Calculations on the second transition state for Sn–O bond cleavage in Sn(OH)3-OSn(OH)3 (SnO2 cluster model) by HCl in aqueous solution (3 further explicit waters, etchant at 1 mol/L, its parts already together, a path on which the metal first binds the new group; at this point: Sn-O breaks) with ωB97M-V/SMD//B3LYP-D4 yield a Sn–O(leaving group) Wiberg bond index of 0.05, an IAO atomic charge at the Sn centre of 1.85 e and a q_IAO(leaving O) of -0.90 e. Calculations on the first intermediate in the aqueous cleavage of the Sn-O bond of Sn(CH3)(OH)2-OSn(OH)2CH3 (a cluster model of a tin-oxo resist) by NH3 (3 further explicit waters, etchant at 1 mol/L, a path on which the metal first binds the new group; at this point: with the bond whole and a new group other than water on the metal) with ωB97M-V/SMD//B3LYP-D4 yield a Sn–O(leaving group) Wiberg bond index of 0.66, an IAO atomic charge at the Sn centre of 1.82 e, a q_IAO(leaving O) of -1.05 e and a Sn-N Wiberg bond order (new bond) of 0.34. Calculations on the first transition state in the aqueous cleavage of the Sn-O bond of Sn(OH)3-OSn(OH)2CH3 (a cluster model of a tin-oxo resist) by HF2⁻ (3 further explicit waters, etchant at 1 mol/L, a path on which the metal first binds the new group; at this point: Sn-F forms and H transfer) with ωB97M-V/SMD//B3LYP-D4 yield a Sn–O(leaving group) Wiberg bond index of 0.34, an IAO atomic charge at the Sn centre of 1.93 e, a q_IAO(leaving O) of -0.86 e and a bond order (Wiberg) of the nascent Sn–F bond of 0.06. Calculations on the intermediate in the aqueous cleavage of the Sn-O bond of Sn(CH3)(OH)2-OSn(OH)2CH3 (a cluster model of a tin-oxo resist) by HBr (3 further explicit waters, etchant at 1 mol/L, its parts already together, a path on which the metal first binds the new group; at this point: with the bond whole and a new group other than water on the metal) with ωB97M-V/SMD//B3LYP-D4 yield a Sn–O(leaving group) Wiberg bond index of 0.38, an IAO atomic charge at the Sn centre of 1.71 e, a q_IAO(leaving O) of -0.87 e and a Sn-Br Wiberg bond order (new bond) of 0.58. Calculations on the first TS of the aqueous Sn(OH)2F-OSn(OH)3 + HF reaction (Sn-O bond breaking, cluster model of SnO2) (3 further explicit waters, etchant at 1 mol/L, a path on which the metal first binds the new group; at this point: Sn-F forms and 2 H transfers) with ωB97M-V/SMD//B3LYP-D4 yield a Sn–O(leaving group) Wiberg bond index of 0.39, an IAO atomic charge at the Sn centre of 2.02 e, a q_IAO(leaving O) of -0.85 e and a bond order (Wiberg) of the nascent Sn–F bond of 0.04. Calculations on the transition state in the aqueous cleavage of the Sn-O bond of Sn(OH)3-OZn(OH)(H2O)2 (a cluster model of an oxide of In, Ga, Zn or Sn, such as IGZO or ITO) by OH⁻ (3 further explicit waters, etchant at 1 mol/L, hydrolysis; at this point: Sn-O breaks) with ωB97M-V/SMD//B3LYP-D4 yield a Sn–O(leaving group) Wiberg bond index of 0.07, an IAO atomic charge at the Sn centre of 1.93 e and a q_IAO(leaving O) of -1.11 e. Calculations on the first TS of the aqueous Sn(OH)3-OSn(OH)3 + H3PO4 reaction (Sn-O bond breaking, cluster model of SnO2) (3 further explicit waters, etchant at 1 mol/L, a path on which the metal first binds the new group; at this point: Sn-O forms and H transfer) with ωB97M-V/SMD//B3LYP-D4 yield a Sn–O(leaving group) Wiberg bond index of 0.34, an IAO atomic charge at the Sn centre of 1.97 e, a q_IAO(leaving O) of -0.84 e and a bond order (Wiberg) of the nascent Sn–O bond of 0.06. With ωB97M-V/SMD//B3LYP-D4, we obtain for the second transition state in the aqueous cleavage of the Sn-O bond of Sn(OH)3-OSi(OH)3 (a cluster model of a silicate of Sn) by H2O2 (keeping its O-O bond) (3 further explicit waters, etchant at 1 mol/L, a path on which the metal first binds the new group; at this point: 2 H transfers) a Sn–O(leaving group) Wiberg bond index of 0.39, an IAO atomic charge at the Sn centre of 1.93 e and a q_IAO(leaving O) of -0.97 e. With ωB97M-V/SMD//B3LYP-D4, we obtain for the third transition state in the aqueous cleavage of the Sn-O bond of Sn(OH)3-OGa(OH)2(H2O) (a cluster model of an oxide of In, Ga, Zn or Sn, such as IGZO or ITO) by H3PO4 (3 further explicit waters, etchant at 1 mol/L, a path on which the metal first binds the new group; at this point: Sn-O forms) a Sn–O(leaving group) Wiberg bond index of 0.41, an IAO atomic charge at the Sn centre of 1.98 e, a q_IAO(leaving O) of -0.84 e and a bond order (Wiberg) of the nascent Sn–O bond of 0.08. Calculations on the third transition state in the aqueous cleavage of the Sn-O bond of Sn(OH)3-OSn(OH)3 (a cluster model of SnO2) by F⁻ (1 further explicit water, etchant at 1 mol/L, a path on which the metal first binds the new group; at this point: Sn-O breaks) with ωB97M-V/SMD//B3LYP-D4 yield a Sn–O(leaving group) Wiberg bond index of 0.03, an IAO atomic charge at the Sn centre of 2.04 e and a q_IAO(leaving O) of -0.92 e. With ωB97M-V/SMD//B3LYP-D4, we obtain for the transition state in the aqueous cleavage of the Sn-O bond of Sn(OH)3-OIn(OH)2(H2O) (a cluster model of an oxide of In, Ga, Zn or Sn, such as IGZO or ITO) by OH⁻ (3 further explicit waters, etchant at 1 mol/L, hydrolysis; at this point: Sn-O breaks) a Sn–O(leaving group) Wiberg bond index of 0.05, an IAO atomic charge at the Sn centre of 1.93 e and a q_IAO(leaving O) of -1.00 e. With ωB97M-V/SMD//B3LYP-D4, we obtain for the first transition state in the aqueous cleavage of the Sn-O bond of Sn(CH3)(OH)2-OSn(OH)2CH3 (a cluster model of a tin-oxo resist) by HF with H3O⁺ (3 further explicit waters, etchant at 1 mol/L, its parts already together, a path on which the metal first binds the new group; at this point: Sn-F forms) a Sn–O(leaving group) Wiberg bond index of 0.48, an IAO atomic charge at the Sn centre of 1.89 e, a q_IAO(leaving O) of -0.85 e and a bond order (Wiberg) of the nascent Sn–F bond of 0.08. Calculations on the second intermediate in the aqueous cleavage of the Sn-O bond of Sn(OH)2F-OSn(OH)3 (a cluster model of SnO2) by HF with H3O⁺ (3 further explicit waters, etchant at 1 mol/L, its parts already together, a path on which the metal first binds the new group; at this point: with the bond whole and a new group other than water on the metal) with ωB97M-V/SMD//B3LYP-D4 yield a Sn–O(leaving group) Wiberg bond index of 0.22, an IAO atomic charge at the Sn centre of 2.06 e and a q_IAO(leaving O) of -0.69 e. Calculations on the intermediate in the aqueous cleavage of the Sn-O bond of Sn(OH)3-OZn(OH)(H2O)2 (a cluster model of an oxide of In, Ga, Zn or Sn, such as IGZO or ITO) by F⁻ (3 further explicit waters, etchant at 1 mol/L, a path on which the metal first binds the new group; at this point: with the bond whole and a new group other than water on the metal) with ωB97M-V/SMD//B3LYP-D4 yield a Sn–O(leaving group) Wiberg bond index of 0.43, an IAO atomic charge at the Sn centre of 1.95 e, a q_IAO(leaving O) of -1.00 e and a Sn-F Wiberg bond order (new bond) of 0.43. Calculations on the first transition state in the aqueous cleavage of the Sn-O bond of Sn(OH)3-OGa(OH)2(H2O) (a cluster model of an oxide of In, Ga, Zn or Sn, such as IGZO or ITO) by oxalic acid (3 further explicit waters, etchant at 1 mol/L, a path on which the metal first binds the new group; at this point: Sn-O forms) with ωB97M-V/SMD//B3LYP-D4 yield a Sn–O(leaving group) Wiberg bond index of 0.46, an IAO atomic charge at the Sn centre of 2.00 e, a q_IAO(leaving O) of -0.83 e and a bond order (Wiberg) of the nascent Sn–O bond of 0.04. With ωB97M-V/SMD//B3LYP-D4, we obtain for the second transition state in the aqueous cleavage of the Sn-O bond of Sn(OH)3-OIn(OH)2(H2O) (a cluster model of an oxide of In, Ga, Zn or Sn, such as IGZO or ITO) by HF (3 further explicit waters, etchant at 1 mol/L, a path on which the metal first binds the new group; at this point: Sn-O breaks) a Sn–O(leaving group) Wiberg bond index of 0.06, an IAO atomic charge at the Sn centre of 2.00 e and a q_IAO(leaving O) of -0.94 e.